| Compound | Case | Method | Remark | Initial-state In 1s core-level binding energy shift relative to the In average in the defect-free film [eV] | ΔEB(In 1s, initial state) with respect to the same site in the defect-free cell [eV] |
|---|---|---|---|---|---|
| low-density amorphous InGaZnO4 (4.75 g/cm³) | In atom (neighbours O at 2.05, 2.06, 2.07 and 2.11 Å; nearest metal Ga at 2.89 Å; 2.97 Å from the defect) at an O vacancy (charge +2; the missing O was bonded to 2 In and 2 Zn; nearest metals Zn at 1.9 Å, Zn at 2.3 Å, In at 2.3 Å, In at 3.0 Å and Zn at 3.3 Å) | DFT-r2SCAN | not checked against measurements; a learned potential made the glass; the structure isn't a minimum in HSE06; includes a lasting rearrangement of the glass; without the cell's charged background, about 0.2 eV higher per unit of positive charge; with the core hole its sign may differ | 0.06 | 0.47 |